Al$_4$CaBaSe$_4$Te$_4$ (C222), ε_[010] = -0.75%, uniaxial; r2SCAN; calculated direct band gap 2.867 eV
tetragonal BiOBr (P4/nmm), -1.5% (001) biaxial strain; GW (G₀W₀@PBE); calculated direct band gap 4.017 eV; 50th-percentile optical transition energy 7.139 eV [observed: unstrained BiOBr (P4/nmm): smallest direct gap 3.0 eV (293 K, optical absorption)]
Rb4HfS4 (I-42m), at 1 GPa; HSE06; calculated direct band gap 3.557 eV
Y2Se3 (R-3); WC; calculated direct band gap 2.119 eV
Sn$_5$SSe$_3$Te (I4mm), at 0.5 GPa; SCAN (remark: doubtful: the gap is so narrow that the bands may be crossed or inverted); calculated direct band gap 0.196 eV
Zn$_5$PbSe$_6$ (P3m1), at the lattice parameters of PbZn$_5$S$_6$; r2SCAN; calculated direct band gap 1.271 eV
ZnPb$_3$SSe$_3$ (Amm2), at 2 GPa; HSE06; calculated direct band gap 0.687 eV
LiNaK$_4$B$_2$P$_4$ (Cm), at 2 GPa; PBEsol; calculated direct band gap 1.953 eV